DFT results

| compound | space group | system | theory | remark | result |
|---|---|---|---|---|---|
| hexagonal boron nitride | - | complex formed by a B-on-N antisite defect and a B-on-N antisite defect (BN–BN), at the measured lattice, charge +1, spin 1/2, about Cs symmetry, nucleus: B with 2 N at 1.44 to 1.45 Å and 1 B at 1.79 Å, 1.79 Å from the atom with the most spin, mean of 2 alike | HSE06 | in a test radical the isotropic part was over 25% off the all-electron value | smallest-magnitude ¹¹B A-tensor principal component -7.45 MHz; intermediate-magnitude principal value of the ¹¹B hyperfine tensor -8.90 MHz; largest-magnitude principal value of the ¹¹B hyperfine tensor -9.65 MHz; core spin-polarisation contribution to the ¹¹B Fermi contact term 0.27 MHz |
| substrate-free HfO2 film with a thickness of 8 cation layers, cut parallel to the (011) plane of the polar Pca21 crystal | - | polar axis c, with 2 H2O taken up on each face and 1 × (H⁺ taken off on the positive face and H⁺ added on the negative face) per 37 Å² cell | LDA on r2SCAN+rVV10 geometries | not checked against measurements; the bare film is only metastable | change in total energy per cell when the adsorbate-free film takes up H2O (negative if stabilizing) -8.423 eV |
| hydroxylated (101) face of α-cristobalite SiO2 with 4.9 OH nm⁻² present as single silanols | - | band of the bend of CH bonded to two C and Ru (mixed with the C-C stretch of CH bonded to two C and Ru; the 4th highest in wavenumber of 6 such; 2 modes per cell) at the reacting site before the step O-Ru(C5H5)(CO)2* + H2O → O-Ru(OH)(CO)2* + CpH (earlier: RuCpEt(CO)2 binds at O-H and loses Et as C2H6), 1.6 nm² cell | r2SCAN+rVV10 | such values missed their lab check in r2SCAN+rVV10 | min. harmonic freq. in the band 1015 cm-1; harmonic vibrational frequency of the band's highest mode 1030 cm-1 |
| substitutional W on the Al site at the Σ7(321)[-111] symmetric tilt grain boundary in CsCl-type NiAl | - | 1.09 solute atoms per nm² | PBEsol | not checked against measurements | segregation energy relative to the equivalent site in bulk NiAl (negative if bound), most stable site -0.39 eV |
| surface-fluorinated bixbyite Y2O3(111) (3.1 F_br/nm²) | - | O atom (in ClMoO2; bonded to Mo, and to Y of the surface) of reacted MoO2Cl2 (split into ClMoO2 (on O and Y) and Cl (on Y)), coverage 0.52 per nm² | r2SCAN ΔSCF on r2SCAN+rVV10 geometries | not checked against measurements; other products may be lower; less sure, as electrons probably drifted into a level that the hole pulls down | chemical shift ΔEb of the oxygen 1s binding energy relative to oxygen bonded to molybdenum in MoO2Cl2 vapour -2.05 eV; core-hole screening part of the O 1s CLS relative to O bonded to Mo in an isolated MoO2Cl2 molecule -1.19 eV |
| α-aluminum oxide | R-3c | substitutional Li on the Al site (LiAl), net spin 1 μB at charge +1 and 0 μB at charge 0 | HSE06 | - | offset ΔQ of the potential energy curve minima for charge states +1 and 0 1.61 amu^½ Å; largest shift in atomic position between the relaxed +1 and 0 charge states 0.16 Å |
| 4H-SiC(11-20) dosed from the pristine state to 14.9 adsorbed HF per nm² | - | 1.07 nm² cell | r2SCAN+rVV10 | a rebuilt layer, which a real surface needn't reach; from a provisional projection | bond-averaged F-Si ICOHP for added F atoms with Si coordination number 1 -8.67 eV; average covalent bond order ICOBI between F and Si for newly added F bonded to 1 Si 0.66 |
| scission of the Sn-O linkage in Sn(OH)3-OSn(OH)2CH3, a cluster model for a tin-oxo photoresist, by the OH⁻ anion in water | - | 3 further explicit waters, etchant at 1 mol/L, hydrolysis | LC-ωPBE-D3(BJ)/SMD//B3LYP-D4 | this method missed its lab check; the change with temperature is unreliable; the metal has fewer neighbors than in many solids, so may react far more easily than its film; the metal may hold too few waters; ωB97M-V's barriers on metals are below measured ones; forms with a further bridge, which can be much lower, were left out | lg(k/s⁻¹) per bond from Eyring theory at 80 °C and c(etchant) = 1 mol/L 7.4 |
| porous organosilicate glass (SiCOH) with a CH3:Si ratio of 2:3 (Si27C18O45H54 model) | - | reaction Si-CH3 + HBr → Si-Br + CH4 of one molecule with one Si-CH3 bond, at one 1.84 Å bond picked as typical, with the attacked Si bonded to 3 O and 1 C, and the leaving C to 3 H and 1 Si at angles of 110°, 110° and 112° to the bond | PBE0-D3(BJ) on r2SCAN+rVV10 geometries | the glass is a bond-switching model | theoretical band gap Eg at Γ of the pristine host (no molecule present) 7.70 eV; theoretical Γ–Γ gap of the periodic cell at the reactant-complex geometry 7.43 eV; theoretical zone-center band gap of the transition-state supercell 5.64 eV; theoretical Γ-point electronic gap of the cell in the reaction's final state 7.63 eV |
| Si(111) slab with H atoms on the remaining surface sites | - | band of the Si-H stretch of SiH bonded to three Si (2 modes per cell) beside the reacting site before the step B2H6(g) → BH3* + BH3(g) (at two neighbouring top atoms (bare Si and bare Si)), 1.2 nm² cell | PBEsol | - | average length of the bonds undergoing the stretching vibration 1.508 Å |
| layer of N adatoms on Si-terminated TaSi2(10-12) | - | 9.8 N atoms/nm² | BEEF-vdW on rescaled rev-vdW-DF2 geometries | the same calculation in rev-vdW-DF2 missed its lab check on pure metals; the layer reconstructs the surface, and other reconstructions may be lower | integral adsorption energy per N atom relative to gaseous NH3 − 3/2 H2, negative if exothermic 0.00 eV |
| Ru(0001) (clean) | - | band of the symmetric Ru-N stretch of NH2 bonded to two Ru (one mode per cell) at the reacting site after the step NH3 → NH2* + H* (NH3 dissociates at a bond to H), 1.0 nm² cell | r2SCAN+rVV10 | not checked against measurements; the product may have lower forms | IIR per cell (E ⊥ surface) 0.6 km/mol |
| zero-bias (short-circuit) FE-Hf0.5Zr0.5O2(001) (Pca2_1) capacitor with two NiO2-terminated LaNiO3(001) contacts | - | 8 cation planes thick, ordered alloy, cubic perovskite LaNiO3 strained to fit the film, abrupt single-domain model, polarization counted from cubic fluorite | LDA on r2SCAN+rVV10 geometries | the same calculation in HSE06 missed its lab check; the electrode is strained by up to 6.2%; an electrode reconstructed; a band edge is near the Fermi level in r2SCAN+rVV10, so carriers may spill into the film | n-type SBH (polarization away from the interface) 3.84 eV; electron Schottky barrier height with polarization pointing toward the interface 3.84 eV; p-type Schottky barrier with polarisation pointing away from the interface 0.15 eV; hole Schottky barrier height with polarization pointing toward the interface 0.14 eV |
| OH-terminated m-ZrO2(-111) (4.5 bridging OH nm⁻²) | - | C atom (in C12H29N3Ta; bonded to 2 H, N and C; one of 4 alike) of the adsorbed product of the step O-H* + Ta(NtBu)(NEt2)3 → O-Ta(NtBu)(NEt2)2* + HNEt2, coverage 0.75 per nm² | HSE06 ΔSCF on r2SCAN+rVV10 geometries | its lab check passed, but had no case like this; the product may have lower forms | C 1s BE (vs. E_vac of the adsorbate-free surface, one-point calibration to experiment) 290.17 eV |
| rutile titanium dioxide | - | interstitial Ni atom (Ni_i) | HSE06 | a lower state may be missing; not converged with the cell's size; less sure for a partly filled d or f shell; a charge may not be stable; the host's gap is unsure; this method missed its lab check | (+2/+1) thermodynamic transition level below the conduction band edge 0.06 eV |
| hafnium silicate (HfSiO4) | I41/amd | complex formed by a Si-on-Hf antisite defect and a Si-on-Hf antisite defect (SiHf–SiHf), charge +3, spin 3/2, about C1 symmetry, nucleus: Si with 4 O at 1.60 to 1.71 Å, part of the defect, 7.06 Å from the atom with the most spin | PBEsol on HSE06 geometries | the isotropic part lacks core polarization | ²⁹Si isotropic hf coupling (Axx + Ayy + Azz)/3 0.06 MHz; axial spin-dipolar term b of the ²⁹Si A-tensor (A∥ = a_iso + 2b) -0.07 MHz |